First-principles data

Q: What does r2SCAN give for BiHf23O48 (Imm2, no. 44)?
A: The calculated band gap Eg is 1.45 eV.

Task: estimate the r2SCAN result for Zn8Hf12N9 (P-3).
Answer: calculated band gap Eg 0.00 eV

Task: estimate the HSE06 with spin-orbit coupling result for Ga4AsP3 (P-43m, no. 215).
Answer: calculated band gap Eg 1.88 eV
Experimentally, GaP0.75As0.25 (alloy, F-43m) has a band gap of 2.12 eV (300 K, indirect, single-crystal epitaxial film, optical measurement).

Task: estimate the DD-RSH-CAM with spin-orbit coupling result for CaMgInSiAs (P3m1, no. 156).
Answer: calculated band gap Eg 0.78 eV

Q: What does HSE06 give for Cr2HfO8 (P-1, no. 2)?
A: The calculated band gap Eg is 3.25 eV.

Q: What does HSE06 give for TlGeAsO6 (P321, no. 150)?
A: The calculated band gap Eg is 2.33 eV.

Q: What does r2SCANh give for K12PbTi11S30 (P1)?
A: The calculated band gap Eg is 1.80 eV.

Q: What does HSE06 give for Ba2La2FeCrTi2O12 (Pm, no. 6)?
A: The calculated band gap Eg is 2.82 eV.